Simulation summary

| formula | symmetry | method | result |
|---|---|---|---|
| Cs$_3$YF$_6$ | P2$_1$/c | DFT (r2SCAN) | Y–F nearest-neighbor distance 2.18 angstrom; Cs–F nearest-neighbor distance 2.89 angstrom |
| TiV$_2$P | Cmcm | DFT (r2SCAN) | elastic stiffness constant C$_{44}$ 112 GPa; elastic stiffness constant C$_{55}$ 123 GPa; elastic stiffness constant C$_{66}$ 98.2 GPa |
| TlCu$_2$TcCl$_8$ | P-1 | r2SCAN+rVV10 | modulus of the Cu atomic spin moment with SO coupling 0.33 Bohr magnetons; modulus of the Tc atomic spin moment with SO coupling 1.95 Bohr magnetons |
| La2AgSn | P21/m | DFT (r2SCAN) | n(Sn 5s) per atom summed over filled states 1.4; Sn 5s-band center vs. E$_F$ (occupied states) -7.24 eV; n(Sn 5p) per atom summed over filled states 3.1; Sn 5p-band center vs. E$_F$ (occupied states) -1.72 eV |
| ordered Sr$_{0.5}$Ca$_{0.5}$Zn | Amm2 | DFT (r2SCAN) | energy width ΔE of the hyperbolic window 0.00 eV; average interband contribution to Im(ε) in the 800–2500 nm range 29 |
| UCCl | C2/m | r2SCAN+rVV10 | NN C–C separation 1.39 angstrom; U–C nearest-neighbor distance 2.28 angstrom; U–Cl nearest-neighbor distance 2.81 angstrom |
| Cu$_{13}$Ge$_3$MoS$_{16}$ | P-43n | DFT (r2SCAN) | unscreened plasma energy of the conduction electrons 1.35 eV; position of the lowest plasmon resonance 19.34 eV; solar absorptance of an opaque sample 69 %; daylight transmission at 10 nm thickness 44 %; average interband contribution to Im(ε) in the 800–2500 nm range 3.4 |
| Rb3AgO3 | P-1 | DFT (r2SCAN) | energy above the hull (EAH) 0.0 meV per atom; cohesive energy E$_c$ 2.96 eV per atom; density ρ 4.72 g cm⁻³ |
| Sc$_5$Rh$_2$In$_4$ | Pbam | DFT (r2SCAN) | average QTAIM charge of Sc 1.46 e; average QTAIM charge of Rh -1.75 e; average QTAIM charge of In -0.96 e |
| K$_2$HgSn | Cmcm | DFT (r2SCAN) | VB1–VB2 splitting 0.65 eV |
| CsCmO3 | Pm-3m | hybrid DFT (HSE06) | calculated electronic band gap 0.00 eV |
| Sc2Se | Pnma | DFT (r2SCAN) | heat of formation -1.14 eV per atom |
| K3NpO4(O2)2 | P21/c | DFT (r2SCAN) | energy offset ΔE to the next same-spin valence band 0.00 eV |
| Cu$_3$Au$_4$Ga | Pmma | DFT (r2SCAN) | Bader volume averaged over Cu sites 11.1 Å³; Bader volume averaged over Au sites 18.6 Å³; Bader volume averaged over Ga sites 11.8 Å³ |
| TiNiRhSn | I-4m2 | DFT (r2SCAN) | atomic volume 14.9 Å³ per atom |
| Zr$_2$Ni$_2$Si | C2/c | DFT (r2SCAN) | energy width ΔE of the hyperbolic window 0.00 eV; average interband contribution to Im(ε) in the 800–2500 nm range 45 |